[DFT (r2SCAN)] beta-trisilicon tetranitride, point defect Os_Si, net spin 2 μB at charge +2 and 1 μB at charge +1 (remark: the spin is unsure; one charge would lose its carrier to a band; such energies were too low in their lab check): vertical emission energy if radiative (electron capture at charge +2) = 4.67 eV, vertical photoionization energy (hole release from charge +2) = 0.32 eV
[r²SCAN with spin–orbit coupling + Boltzmann transport with a constant mean free path] Li2AgGe (No. 166), r2SCAN structure (remark: not checked against measurements): transverse orbital magnetoresistance Δρ/ρ (averaged over three axes, with field times mean free path at 100 T nm) = 1.6 %, transverse orbital magnetoresistance Δρ/ρ (averaged over three axes, with field times mean free path at 1000 T nm) = 56 %, longitudinal orbital magnetoresistance Δρ/ρ (averaged over three axes, with field times mean free path at 100 T nm) = 1.2 %, longitudinal orbital magnetoresistance Δρ/ρ (averaged over three axes, with field times mean free path at 1000 T nm) = 20 %
[DD-RSH-CAM] silicon carbodiimide nitride (No. 41), point defect B_C (remark: a lower state may be missing; this method missed its lab check on levels): zero phonon line (electron capture at charge 0) = 4.88 eV, relaxation energy (electron capture at charge 0) = 0.76 eV, mean phonon energy (electron capture at charge 0) = 111 meV, lower bound on the Huang Rhys factor (electron capture at charge 0) = 6.9, classical barrier to nonradiative capture (electron capture at charge 0) = 5.58 eV, emission peak if radiative (electron capture at charge 0) = 4.12 eV
[DD-RSH-CAM] zinc-blende BP (F-43m), Mo on B's site: emission width at 300 K (electron capture at charge +1) = 0.23 eV
[r²SCAN on r²SCAN+rVV10 geometries] OH-terminated m-HfO2(-111) (terminal OH: 2.3 nm⁻², bridging OH: 2.3 nm⁻²), N atom (in C4H11HfN2; bonded to 2 C and Hf, and to Hf of the surface; N-C 1.47 to 1.48 Å, N-Hf 2.16 Å, N-surface Hf 2.55 Å) of the adsorbed product of the step O-Hf(NMe2)3* → O-Hf(NMe2)(NMeCH2)* + HNMe2 (earlier: Hf(NMe2)4 binds at O-H and loses NMe2 as HNMe2), coverage 0.76 per nm² (remark: the product may have lower forms): Bader charge of N (ground state) = -1.31 e, Bader charge of N (with the core hole, counting its charge) = -1.22 e, adsorbate's gain of Bader electrons with the core hole (which overstates the charge transfer) = 0.23
[PBE0-D3(BJ)/SMD//B3LYP-D4 with no outer waters and a literature proton hydration energy] the aqueous equilibrium [Cu(C6H5N3)(H2O)5]²⁺ ⇌ [Cu(C6H4N3)(H2O)4]⁺ + H2O + H⁺, ligand, in any protonation state: benzotriazole (remark: the same calculation in ωB97M-V/SMD missed its lab check; the method's mean absolute error on like measurements is 4.1 log units; a structure keeps a stray imaginary mode): pKa at 25 °C = 3.8
[r²SCAN+rVV10] adsorbate-free Ir (111) facet, O atom (in C6H5CoO; bonded to C) of the adsorbed product of the step CoCp(CO)2 → Co(C5H5)(CO)* + CO*, coverage 0.98 per nm² (remark: the product may have lower forms): bond length O-C = 1.18 Å, height above the adsorbate-free surface's top heavy atom = 2.9 Å
[rev-vdW-DF2] the reaction 1/2 [Al(N(CH3)2)3]2(g) + IrCp(CO)2(g) → IrAl(s) + CpH(g) + 3 CH3NCH2(g) + 2 CO(g) + H2(g) (remark: this method missed its lab check, putting depositions too far uphill): electronic reaction energy = 4.61 eV, reaction free energy with each gas at 1 bar (200 °C) = -0.04 eV, reaction free energy with each gas at 1 bar (300 °C) = -0.88 eV, reaction free energy with each gas at 1 bar (400 °C) = -1.72 eV
[optB88-vdW//r²SCAN+rVV10] bare (110) face of tungsten, inhibitor layer of diethyl sulfide (bound by Et2S → C2H5S* + C2H5*), 1.48 nm² cell (remark: r2SCAN+rVV10 missed its lab check on layers' densities and losses): saturation coverage (until sites run out or further molecules gain over 2.0 eV less than the first) = 2.7 molecules per nm²
[rev-vdW-DF2] cluster of 5 Co atoms on a WSe2 monolayer, lowest form found, unreacted with the surface (remark: the same calculation in r2SCAN+rVV10 missed its lab check; rests on an intact structure that is metastable against reacting with the surface): binding energy per atom against isolated adatoms (positive if bound) = 0.84 eV, energy to detach one atom as an isolated adatom = 1.18 eV, energy per atom relative to the bulk metal = 2.25 eV, binding energy per atom against free atoms (positive if bound) = 2.92 eV, energy to split into adsorbed clusters of 3 and 2 atoms = 1.60 eV
[RPBE] fluorite-type cobalt disilicide, Zr_Co-V_Co associate, in the lowest form on its migration path (remark: a rival form or path lies close; not checked against measurements): lowest principal value of the elastic dipole (positive if it expands the crystal) = 2.0 eV, middle principal value of the elastic dipole (positive if it expands the crystal) = 18.2 eV, highest principal value of the elastic dipole (positive if it expands the crystal) = 19.2 eV
[r²SCAN+rVV10] polar o-phase (Pca21) Hf0.5Zr0.5O2 (011) film with 8 layers of metal ions and vacuum on both sides, polar axis c, Hf and Zr in alternate planes, with 3 × (O replaced by 2 F) on each face per 37 Å² cell (remark: not checked against measurements): mean bond length of F bound to 1 cation (at the polarization's positive face) = 1.89 Å, mean Bader charge of F bound to 1 cation (at the polarization's positive face) = -0.66 e, mean bond length of F bound to 2 cations (at the polarization's positive face) = 2.17 Å, mean Bader charge of F bound to 2 cations (at the polarization's positive face) = -0.77 e, mean bond length of F bound to 3 cations (at the polarization's positive face) = 2.22 Å, mean Bader charge of F bound to 3 cations (at the polarization's positive face) = -0.76 e